DFT results

Within HSE06, tetragonal YGaN$_2$ (space group P$\bar{4}$m2) is found to have a calculated E$_g$^dir of 3.008 eV.
Within PET-OMAD-S (machine-learned potential), cubic Rb$_4$I$_3$F (space group Pm$\bar{3}$m) is found to have a θ$_D$^el of 127.2 K.
Within PET-OMAD-S (machine-learned potential), HfPd2Ga (space group Fm-3m) is found to have a formation energy from the elements of -0.75 eV/atom.
rhombohedral CdZnSe$_2$ (space group R3m) was studied in PBEsol, where its bulk modulus B$_0$ equals 57 GPa.
tetragonal LiBGeO$_4$ (space group I$\bar{4}$) (biaxial ε$_∥$ = +1.6%, (001) plane) was studied in WC (remark: doubtful), where its hole effective mass m$_h$* harmonically averaged over directions equals 4.149 m_e.
Within PBEsol, wurtzite BeTe is found to have a calculated E$_g$^dir of 2.773 eV. As measured, BeTe (zinc blende, F-43m) has a smallest direct gap of 4.1 eV (300 K, optical reflection).
Within PBEsol, cubic LuH$_2$ (P = 8 GPa) is found to have an a-axis lattice constant of 4.842 Å, a density ρ of 10.36 g/cm³, a mean nearest-neighbour distance of 2.097 Å, a shortest Lu–X distance (X in the first shell) of 2.097 Å, a maximum distance from Lu to its first-shell neighbors of 2.097 Å and a relative volume variation of -6.859 %. When LuH2 (fluorite type, Fm-3m) at ambient pressure is measured, a = 5.033 Å. When LuH2 (fluorite, Fm-3m) at ambient pressure is measured, the density is 9.22 g/cm³.
B1 HfN (P = 4.5 GPa) was studied in PBEsol (remark: doubtful), where its bulk resistivity at room temperature equals 10.4 μΩ·cm. In the lab, HfN (cubic, Fm-3m) at ambient pressure shows a resistivity of 33 μΩ cm (298 K).
Within WC, rock-salt SrSe (space group Fm-3m) is found to have a hole effective mass m$_h$* harmonically averaged over directions of 0.406 m_e.
cubic Ru$_3$Pd (space group Pm$\bar{3}$m) was studied in PW91 (remark: doubtful: it includes the strain energy of another functional's geometry), where its formation energy from the elements equals 0.26 eV/atom.
cubic NbWMo$_2$ (space group Fm$\bar{3}$m) was studied in PBE, where its N(E) within ~0.2 eV of E$_F$ equals 0.505 states/eV per atom and its ⟨v$_F$⟩ equals 6.808 10⁵ m/s.
Within TPSS, SnSi3 (space group P-4m2) is found to have an average volume per atom of 23.7 A^3/atom.